Task: estimate the rev-vdW-DF2 result for atomic nitrogen on Rh(111) at a preadsorbed hfac coverage of 1.3 nm⁻² (1.57 nm² cell, hfac: hexafluoroacetylacetonate).
Answer: closest N(ads)–Rh(surf) contact 1.89 Å